Calculated properties

## cubic SiGe(110) deposited on orthorhombic Sr2Sn(100)
r2SCAN+rVV10 with HSE06 band edges results
valence band step from the substrate to the film: 0.0413 eV
conduction band step from the substrate to the film: 0.522 eV

## Fm-3m NaCl(100) on I-42d CuAlS2(110)
r2SCAN+rVV10 with HSE06 band edges results
valence band step from the substrate to the film: -3.24 eV
conduction band step from the substrate to the film: 0.309 eV

## R-3 CaSnF6(01-12) on F-43m SiC(111)B
r2SCAN+rVV10 results
W_sep: 1.58 J/m^2
minimum distance across the interface d_min: 1.78 angstrom
interface dipole: 0.333 eV

## hexagonal AlN(10-10) grown on B1 MgO(100), lattice match 2
r2SCAN+rVV10 results
W_sep: 1.37 J/m^2
minimum distance across the interface d_min: 1.87 angstrom
interface dipole: 1.88 eV

## Pnma SrTa2O6(100) on R-3c LaAlO3(10-14)
r2SCAN+rVV10 with HSE06 band edges results
valence band step from the substrate to the film: -0.617 eV
conduction band step from the substrate to the film: -1.06 eV

## Zr3Mg on amorphous SiO2
r2SCAN results
remark: a learned potential made the glass
eWF: 3.40 eV
work function Φ of the detached electrode: 3.32 eV
unrelaxed work of adhesion: 1.73 J/m^2

## trigonal MgCl2(0001) deposited on ilmenite-type CaSnO3(0001)
r2SCAN+rVV10 with HSE06 band edges results
valence band step from the substrate to the film: -3.46 eV
conduction band step from the substrate to the film: -1.26 eV

## Hf4Os3Zn (No. 229)
r2SCAN results
modulus of rigidity (G): 113 GPa
E: 288 GPa

## Sc6Al2O(331) surface (No. 225)
r2SCAN results
surface energy per unit area: 1.43 J/m^2

## hexagonal La10Si8O3(10-10) grown on cubic HfN(100)
r2SCAN+rVV10 results
W_sep: 1.74 J/m^2
minimum distance across the interface d_min: 2.20 angstrom
contact potential difference Φ(film) − Φ(substrate): 0.874 eV

## cubic V3Sn(110) grown on cubic BeS(110)
r2SCAN+rVV10 results
remark: this method failed a lab check: work of separation
W_sep: 2.52 J/m^2

## cubic ZnS(110) covered by hexagonal Be(10-10)
r2SCAN+rVV10 with HSE06 band edges results
remark: this method failed a lab check: a barrier's change between two metals on one substrate
Ec − EF at the interface: 1.31 eV
EF − Ev at the interface: 2.10 eV

## hexagonal Co(10-10) grown on triclinic In4Sn3O12(001)
r2SCAN+rVV10 results
minimum distance across the interface d_min: 1.81 angstrom
interface dipole: -0.360 eV

## tetragonal NbPd3(101) grown on tetragonal GeO2(100)
r2SCAN+rVV10 results
minimum distance across the interface d_min: 1.74 angstrom
interface dipole: -2.44 eV

## rhombohedral AlF3(10-11) grown on hexagonal BN(0001)
r2SCAN+rVV10 results
W_sep: 0.159 J/m^2
minimum distance across the interface d_min: 2.75 angstrom
interface dipole: 0.152 eV

## cubic ZnS(110) grown on orthorhombic SiS2(010)
r2SCAN+rVV10 results
W_sep: 0.157 J/m^2
minimum distance across the interface d_min: 3.49 angstrom
interface dipole: 0.0844 eV

## cubic NaF(100) grown on tetragonal Rb2CaH4(001)
r2SCAN+rVV10 results
W_sep: 0.248 J/m^2
minimum distance across the interface d_min: 2.41 angstrom
interface dipole: 0.351 eV

## rutile-type IrO2(100) grown on orthorhombic CaZrO3(100)
r2SCAN+rVV10 results
remark: this method failed a lab check: work of separation
W_sep: 2.64 J/m^2

## B2 NdCd(110) grown on hexagonal AlN(11-20)
r2SCAN+rVV10 results
remark: this method failed a lab check: work of separation
W_sep: 1.66 J/m^2

## Ca4Tl3Sn (No. 123)
r2SCAN results
V/N: 28.6 Å³/atom

## Tl2Ge2O7 (No. 74)
HSE06 results
calculated bandgap energy: 1.14 eV

## MoTe2/MoS2 vdW heterojunction
r2SCAN+rVV10 with HSE06 band edges results
remark: this method failed a lab check: barrier for holes
valence band step from the top layer to the bottom layer: -1.09 eV

## tetragonal Ba2OTe(001) deposited on SiO2(001) (P41212)
r2SCAN+rVV10 with HSE06 band edges results
valence band step from the substrate to the film: 3.61 eV
conduction band step from the substrate to the film: -1.53 eV

## TiO2(100) (P42/mnm) deposited on tetragonal Ba2ZrO4(001)
r2SCAN+rVV10 with HSE06 band edges results
valence band step from the substrate to the film: -2.21 eV
conduction band step from the substrate to the film: -3.45 eV

## I41/amd TiO2(101) on Immm K2PtS2(001)
r2SCAN+rVV10 results
W_sep: 0.493 J/m^2
minimum distance across the interface d_min: 2.65 angstrom
interface dipole: 2.73 eV

## cubic NaBr(100) deposited on orthorhombic CsS(101), lattice match 3
r2SCAN+rVV10 with HSE06 band edges results
valence band step from the substrate to the film: -2.79 eV
conduction band step from the substrate to the film: -0.151 eV

## In0.625Ga0.375As/Al0.5625Ga0.4375As0.875Sb0.125 heterojunction (substrate: In0.125Al0.875As(001))
HSE06 with spin–orbit coupling results
conduction band step from the first layer to the second layer: 0.908 eV
valence band step from the second layer to the first layer: 0.278 eV
calculated band gap of the first layer: 0.583 eV
calculated band gap of the second layer: 1.77 eV

## orthorhombic MgSiN2 (Pna21), partner: Ag(111)
r2SCAN+rVV10 results
work of adhesion to Ag(111) (r2SCAN+rVV10): 1.24 J/m^2
wetting ratio Wad/2γ with Ag(111) (r²SCAN+rVV10): 0.53
interface energy with Ag(111) (r2SCAN+rVV10): 2.74 J/m^2

## LiF(001)–Pt(001) interface
r2SCAN+rVV10 with HSE06 band edges results
Ec − EF at the interface: 7.63 eV

## rutile-type IrO2(100) grown on orthorhombic CaTiO3(001)
r2SCAN+rVV10 results
remark: this method failed a lab check: work of separation
W_sep: 2.45 J/m^2

## Pm-3m YAg(110) on Pm-3m TbHg(110)
r2SCAN+rVV10 results
W_sep: 2.40 J/m^2
minimum distance across the interface d_min: 3.11 angstrom
contact potential difference Φ(film) − Φ(substrate): -0.377 eV

## antifluorite Rh2P(100) grown on cubic BaO(100)
r2SCAN+rVV10 results
minimum distance across the interface d_min: 1.70 angstrom
interface dipole: 3.96 eV